First-principles data

Calculations on wurtzite-derived Mg2SbN3 in Cmc21 with DFT (r2SCAN) yield a frequency of the most intense Raman mode of 741 cm^-1, an area percentage of the strongest Raman peak of 30, an absolute Raman efficiency of the dominant peak of 400 ×10⁻⁹ per cm per sr, a combined scattering efficiency of all Raman-active modes of 1300 ×10⁻⁹ per cm per sr and a ⟨ε∞⟩ of 4.99.